RuCoNi2Si8 (Cmmm), under 8 GPa pressure; PBE; lattice constant a: 7.650 Å; lattice parameter b: 10.82 Å; lattice constant c: 3.778 Å; density: 5.334 g/cm3; average nearest-neighbor distance ⟨dNN⟩: 2.304 Å; shortest Si–neighbor distance in the first coordination shell: 2.288 Å
MnFeNi6 (P4/mmm), -1% biaxial strain parallel to (001); PBE; volume: 11.2 A^3/atom
Nb3WO8 (C2/m); PBEsol (remark: doubtful: the average over energy may be far from the value at the Fermi level itself, and can even change the other way); density of states N(E) averaged over approximately EF ± 0.4 eV: 0.446 states/eV per atom
SnGeSb2Te5 (R3m), -3.6% biaxial strain parallel to (0001); r²SCAN+rVV10; volume: 30.7 A^3/atom
ordered Hf0.25Ti0.75O2 (Cm), -0.5% biaxial strain parallel to (100); MACE-MPA-0+D3(BJ) (machine-learned potential); volume: 12.7 A^3/atom
YGaN2 (R-3m), on the lattice of YInN2; HSE06@PBE; computed minimum direct band gap: 1.702 eV
ordered W0.5Mo0.5O3, nanosheet, both in-plane lattice constants changed by -1.5%; PBE (remark: doubtful); electron work function: 7.87 eV
HfWS3Se (P3m1); rev-vdW-DF2; volume: 20.3 A^3/atom